Sc3Ir3Co3Al2In (space group Imm2) was studied in r2SCAN meta-GGA, where its density equals 9.998 g/cm³, its mean distance to the nearest neighbour equals 2.624 Å, its lattice constant a equals 4.356 Å, its lattice constant b equals 13.06 Å, its lattice constant c equals 6.173 Å and its mean distance from Al to its 8 nearest neighbours equals 2.637 Å.
Within r2SCAN meta-GGA, AlInGa₂O₄F₄ (space group Amm2) is found to have a mean electronic relative permittivity of 2.888 and a long-wavelength refractive index (mean over directions) of 1.700.